With RPBE//rev-vdW-DF2, we obtain for the surface reaction Si2H6_ads → SiH3SiH2_ads + H_ads on Mo(110) with 6.2 × 10¹⁴ cm⁻² of preadsorbed I (simulation cell of 1.12 nm² in the surface plane) (remark: any barrier to entering the layer is left out; the saddle is mainly another motion than the bond's breaking; a reactant or product has no intact minimum) an energy of the transition state relative to the gas-phase reactant of 0.89 eV.
With RPBE//rev-vdW-DF2, we obtain for the reaction Ru(C2H5)Cp(CO)2* → Ru(C2H5)(CO)2* + (Cp)* on Ru(10-15) precovered with 11.8 H per nm² (simulation cell of 1.69 nm² in the surface plane) (remark: the barrier may be too high, as the path starts above the reactants' lowest state; DFT didn't follow the whole path) an energy of the transition state relative to the gas-phase reactant of 1.88 eV.
Calculations on the reaction Rh(acac)(cod)* → Rh(cyclo[CH2CH2CHCHCH2CHCHCH])(acac)* + H* on Rh(111) precovered with 23.5 B per nm² (1.57 nm² cell, acac: acetylacetonate, cod: 1,5-cyclooctadiene) with rev-vdW-DF2 (remark: this method missed its lab check on clean surfaces' barriers; the layer has a lower arrangement that the search missed; the surface itself rearranges; the search may have missed a lower arrangement of the layer) yield an energy of the transition state relative to the gas-phase reactant of -0.84 eV.
Calculations on the reaction IrCp(CO)2* → Ir(cyclo[CCHCHCHCH])(CO)2* + H* on Ir(211) precovered with 7.7 CO per nm² (simulation cell of 1.82 nm² in the surface plane) with r2SCAN+rVV10//rev-vdW-DF2 (remark: the same calculation in rev-vdW-DF2 missed its lab check on clean surfaces' barriers) yield an energy of the transition state relative to the gas-phase reactant of -2.68 eV and an energy of the transition state less that on the clean surface, both relative to the gas of 2.13 eV.